Computed values

amorphous HfO₂ with a surface OH density of 6.7 nm⁻², Cl atom (in Cl5W; bonded to W; Cl-W 2.27 Å; one of 3 alike) of reacted WCl6 (split into Cl5W (on Hf and O) and Cl (on Hf)), surface coverage 0.84 nm⁻²; HSE06 ΔSCF on r2SCAN+rVV10 geometries (remark: not checked against measurements; one small patch, and a learned potential made the glass; other products may be lower; less sure, as electrons probably drifted into a level that the hole pulls down); core-level Cl 2p3/2 binding-energy shift (relative to Cl bonded to W in gaseous WCl6): -1.41 eV
surface-hydroxylated (0001) α-Al₂O₃ (areal density of bridging OH = 15.3 nm⁻²), Cl atom (in Cl4W; bonded to W; accepting 2 H bonds from O; one of 4 alike) of the adsorbed product of the step O-H* + WCl5 → O-WCl4* + HCl, surface coverage 0.73 nm⁻²; HSE06 ΔSCF on r2SCAN+rVV10 geometries (remark: not checked against measurements; the product may have lower forms); core-level Cl 2p3/2 binding-energy shift (relative to Cl bonded to H in gaseous HCl): -4.05 eV
gaseous chlorotrimethylsilane (SiMe3Cl), Cl atom (bonded to Si), isolated molecule; CCSD(T) with a fixed core hole on r2SCAN+rVV10 geometries; core-level Cl 2p3/2 binding-energy shift (relative to Cl bonded to H in gaseous HCl): -1.95 eV
wurtzite ZnO(101̄0) bearing 11.9 F per nm² after fluorination, Cl atom (bonded to Mo) of intact adsorbed MoO2Cl2, surface coverage 0.75 nm⁻²; PBEsol ΔSCF on r2SCAN+rVV10 geometries (remark: not checked against measurements; the surface is metastable, as it has a lower form; partly dissociated, with a bond stretched by over 18%; at best metastable, as a reacted form is lower; a bond of the surface opens); core-level Cl 2p3/2 binding-energy shift (relative to Cl bonded to Mo in gaseous MoO2Cl2): -1.58 eV